evGW0@r2SCAN gives Sn4TeS7 in P3m1 a calculated direct gap E_g,dir of 1.810 eV.